- Br₆K₂NaNp [P2₁/c, no. 14]: r2SCAN+rVV10 closest Np–Br contact distance 2.88 Å, closest Na–Br contact distance 2.90 Å, closest K–Br contact distance 3.25 Å
- PtS₅Y₇ [Cmcm, no. 63]: r²SCAN stiffness coefficient c11 152 GPa, stiffness coefficient c12 74.5 GPa, stiffness coefficient c13 48.2 GPa, stiffness coefficient c22 136 GPa, stiffness coefficient c23 58.6 GPa, stiffness coefficient c33 155 GPa
- gamma-brass Au₅Cd₈: r²SCAN formation energy -0.16 eV per atom
- AuSr₂ [Pnma, no. 62]: r²SCAN real part of the dielectric function at 633 nm -9.3, imaginary part of the relative permittivity at 633 nm 12
- AgRh2Se4 [Fd-3m]: r²SCAN 450 nm reflectance 47 %, 550 nm reflectance 43 %, 633 nm reflectance 40 %, 650 nm reflectance 40 %
- Fe₆La₁₂Mg [Im3̄, no. 204]: r²SCAN La 5d electron count per atom (filled states) 2.4, centre of gravity of the occupied La 5d states with respect to the Fermi energy -1.33 eV, La 4f electron count per atom (filled states) 0.1, centre of gravity of the occupied La 4f states with respect to the Fermi energy -1.04 eV, Fe 3d electron count per atom (filled states) 6.8, centre of gravity of the occupied Fe 3d states with respect to the Fermi energy -2.19 eV
- SrBiCuSe3 [P21/m]: r2SCAN+rVV10 mean Sr Bader volume 19.4 Å3, mean Bi Bader volume 22.7 Å3, mean Cu Bader volume 14.0 Å3, mean Se Bader volume 33.2 Å3
- Ga₃Ru₂Sr [Cmcm, no. 63]: r²SCAN shear modulus 37.8 GPa, elastic modulus 101 GPa, Poisson's ratio 0.34, theoretical density 7.33 g cm⁻³, bulk modulus 99.0 GPa, universal anisotropic index 0.97